Simulation summary

At the r2SCAN+U level, TiVO3 (R-3) (at 600 K) shows a lattice thermal conductivity (a) of 6.8 W/(m K), a lattice thermal conductivity (b) of 6.8 W/(m K) and a lattice thermal conductivity (c) of 7.7 W/(m K).

At the r2SCAN level, AcOCl (P4/nmm) (T/K = 300) shows a lattice thermal conductivity of 5.5 W/(m K), an isotopically pure lattice thermal conductivity of 5.6 W/(m K), a lattice thermal conductivity in 100 nm grains of 4.1 W/(m K), a lattice thermal diffusivity of 3.2 mm²/s, an isochoric heat capacity of 1.73 MJ/(m³ K) and a heat capacity weighted anharmonic linewidth percent of frequency of 1.5.